DFT results

crystal  case  theory  remark  electron affinity [eV]
SnPtSe4  sheet, +2% biaxial strain in its plane  DFT (LDA)  -  4.91
W$_{2}$Se$_{3}$Te  ultrathin sheet, +3% in-plane uniaxial strain perpendicular to the shortest lattice vector, other dimensions fixed  HSE06@PBE  doubtful  3.46